Simulation summary

HSE run on Gd4TiO4Te4 (C2/m) finished: theoretical electronic band gap = 0.07 eV
r²SCAN run on V2Rh9Ir (P4/mmm) finished: theoretical electronic band gap = 0.00 eV
HSE run on Cs2KInH6 (Fm-3m) finished: theoretical electronic band gap = 3.00 eV
HSE run on HfPS (Immm) finished: theoretical electronic band gap = 0.00 eV
HSE run on half-Heusler LiAlSn (F-43m) finished: theoretical electronic band gap = 0.47 eV
r²SCAN run on Ta3C2P (P6_3/mmc) finished: theoretical electronic band gap = 0.00 eV
HSE run on Rb3DyHo2S6 (C2/m) (remark: 4f levels left out) finished: theoretical electronic band gap = 3.20 eV
r²SCAN run on Sc4Mg3Cu (P4/mmm) finished: theoretical electronic band gap = 0.00 eV
r2SCAN+rVV10 run on K3Sc3NpS8 (R-3m) finished: theoretical electronic band gap = 1.02 eV
HSE run on In2(BF4)F (Cm) finished: theoretical electronic band gap = 1.50 eV
r²SCAN run on Sc4Ir3Pt (P4/mmm) finished: theoretical electronic band gap = 0.00 eV
r²SCAN run on NaTl3Os2O9 (Cmcm) finished: theoretical electronic band gap = 0.16 eV